Calculated properties

The (010) surface of BaAs2 (space group Pc) (ending in half a plane of Ba over As, from the bulk band edges) was studied in r2SCAN+rVV10, where its ionization energy equals 2.87 eV.

Ca_Si in 4H-silicon carbide (2a site (0, 0, 0), most favorable growth conditions for the defect) was studied in r2SCAN with HSE06 band edges, where its formation energy with Fermi level in mid gap equals 5.62 eV.

Within r2SCAN with HSE06 band edges, Li_Ca in walstromite (BaCa2Si3O9) (Wyckoff position 2i (0.27, 0.22, 0.49)) (remark: further charges may be stable) is found to have a zero phonon line (electron capture at charge 0) of 4.80 eV, a relaxation energy (electron capture at charge 0) of 1.46 eV, a mean phonon energy (electron capture at charge 0) of 72 meV, a lower bound on the Huang Rhys factor (electron capture at charge 0) of 20.4, a classical barrier to nonradiative capture (electron capture at charge 0) of 1.91 eV and an emission peak if radiative (electron capture at charge 0) of 3.34 eV.

Within r2SCAN, a (110)-oriented surface of Ge2 Ir1 La1 (space group Cmcm, No. 63) (outermost layer La, subsurface Ge) is found to have an outer atoms move out from slab middle (La) of -0.32 Å.

Within HSE06 on a learned potential's paths, V_Rb migration in Rb1 S3 (space group P2_1/c, No. 14) (ion charge: 1, path: the easiest) is found to have a migration barrier of 0.44 eV.

Within r2SCAN+rVV10, Ba3Rh (space group Cmcm) is found to have a volume of 42.0 Å³/atom.

A (112)-oriented surface of gallium vanadate (space group Cmcm, No. 63) (outermost layer 2 O, subsurface O) was studied in r2SCAN, where its outer atoms move out from slab middle (O) equals 0.39 Å.

Li on Mg's site in hexagonal RbMgF3 (space group P63/mmc) (site 4f at 1/3 2/3 0.65, in the growth that favours it most) was studied in r2SCAN with HSE06 band edges (remark: further charges may be stable), where its formation energy with Fermi level in mid gap equals -1.53 eV.

The (001) surface of AgPdGaO4 (space group Imma) (ending in half a plane of Ag over 2 O) was studied in r2SCAN, where its work function equals 5.18 eV.

Na_Er in Er1 Na1 O2 (space group C2/c, No. 15) (Wyckoff 4e, x = 0, y = 0.31, z = 0.25) was studied in r2SCAN with HSE06 band edges (remark: further charges may be stable), where its emission width at 300 K (electron capture at charge -1) equals 0.65 eV.

Within r2SCAN with HSE06 band edges, V_In in In1 O6 Sr2 Ta1 (space group C2/m, No. 12) (defect formation energy minimized over growth conditions) (remark: further charges may be stable) is found to have a formation energy with Fermi level at valence band top (charge +1) of 3.21 eV, a formation energy with Fermi level at valence band top (charge 0) of 4.88 eV, a formation energy with Fermi level at valence band top (charge -1) of 6.81 eV and a formation energy with Fermi level at valence band top (charge -3) of 9.27 eV.

Within r2SCAN, a random solid solution of ZnGe0.75Sn0.25P2 (space group I-42d, No. 122) is found to have a volume of 20.6 Å³/atom.

Within HSE06, a (011)-oriented surface of Cd1 H1 K2 S4 Sb1 (space group P-1, No. 2) (outermost layer SH, subsurface K, from the bulk band edges) is found to have an electron affinity of 1.84 eV.

Within r2SCAN, the (0001) surface of Cs2NaAl3F12 (space group R-3m) (ending in half a plane of Na over Cs, from the bulk band edges) is found to have an electron affinity of -1.07 eV.

Within r2SCAN, a (001)-oriented surface of tripotassium hydrogen diselenate (space group C2/c, No. 15) (outermost layer half a layer of K, subsurface K and 2 O, from the bulk band edges) is found to have an ionization energy of 6.22 eV.

A neutral Ni vacancy in TaNiGe (space group Pnma) (Ni-rich) was studied in r2SCAN, where its unrelaxed formation energy equals 1.39 eV and its change of net moment equals 0.0 μB.

A (001)-oriented surface of calcium scandate (space group Pnma, No. 62) (outermost layer O, subsurface O and Ca) was studied in r2SCAN, where its outer atoms move out from slab middle (O) equals -0.14 Å.

Within HSE06, the (V_In–Ga_Zn) defect complex in IGZO (space group P2/m, No. 10) (atomically ordered alloy) (remark: Ga_Zn–v_In(+2) can rearrange into a lower defect; the host may rearrange around Ga_Zn–v_In(+2); a lower state of Ga_Zn–v_In(+2) may be missing; the host may rearrange around Ga_Zn–v_In(+1); Ga_Zn–v_In can rearrange into a lower defect) is found to have a transition level above valence band (+2/+1) of 0.57 eV and a transition level below conduction band (+2/+1) of 2.42 eV.

Within r2SCAN+rVV10 with HSE06 band edges, Si_B in h-boron nitride (space group P6_3/mmc, No. 194) (remark: The perfect crystal gains by a distortion that a defect or a carrier set off in another calculation, so it is probably unstable at 0 K, and these numbers are for the undistorted form) is found to have an emission width at 300 K (hole capture at charge 0) of 0.66 eV.

Within r2SCAN, the (210) surface of Ni2Si (space group Pnma) (ending in NiSi over Ni) is found to have a tensile surface stress averaged over directions of 3.5 N/m.

Within r2SCAN+rVV10 with HSE06 band edges, Te_Zn in ordered ZnTe0.8S0.2 (space group Imm2, No. 44) (on the 2a site, fractional coordinates 0, 0, 0) is found to have a unpaired electrons (charge +1) of 1, a unpaired electrons (charge 0) of 0.00, a unpaired electrons (charge -1) of 1 and a unpaired electrons (charge -2) of 0.00.

N_S in zinc-blende ZnS (space group F-43m, No. 216) was studied in r2SCAN with HSE06 band edges (remark: further charges may be stable), where its unpaired electrons (charge 0) equals 1 and its unpaired electrons (charge -1) equals 0.00.

Within HSE06, the (Se_As–S_As) defect complex in cubic gallium(III) arsenide (remark: the host may rearrange around S_As–Se_As(0)) is found to have a binding energy (positive if they attract) (S_As(+1) + Se_As(+1) + 2 e⁻ → S_As–Se_As(0)) of 0.06 eV.

O_i in O12 Sc2 Se4 Sr1 (space group P-1, No. 2) (defect formation energy minimized over growth conditions) was studied in r2SCAN with HSE06 band edges (remark: further charges may be stable), where its formation energy with Fermi level at valence band top (charge 0) equals 1.31 eV and its formation energy with Fermi level at valence band top (charge -2) equals 7.64 eV.